At the PBEsol ΔSCF on r²SCAN+rVV10 geometries level, an O atom (in C3H7O; bonded to C, and to Hf of the surface) of the adsorbed product of the step Ti(OiPr)4 → Ti(OiPr)3* + OiPr* on HfO$_2$($\bar{1}$11) (monoclinic, clean surface) (surface coverage 0.76 nm⁻²) (remark: its lab check passed, but had no case like this; the product may have lower forms) shows an O 1s core-level binding energy (CLBE, from the surface's pre-adsorption vacuum level, aligned to one measured peak) of 535.53 eV and an O 1s chemical shift referenced to the substrate's own O 1s line of -0.12 eV.